{"formula": "U₂Co₃Al₉", "sg": "No. 63", "xc": "DFT-r2SCAN", "magnetic moment per atom [μB per atom]": 0.00}
{"formula": "Li₂Ce₂O₂TeSe", "sg": "No. 99", "xc": "DFT-HSE06", "calculated band gap [eV]": 2.69}
{"formula": "SrZrP₂", "sg": "No. 160", "xc": "DFT-r2SCAN", "ε′(633 nm)": 0.08, "imaginary relative permittivity (2nk) at 633 nm": 9.8}
{"formula": "LaMoPO", "sg": "No. 129", "xc": "DFT-r2SCAN", "volume per atom [Å³ per atom]": 18.0}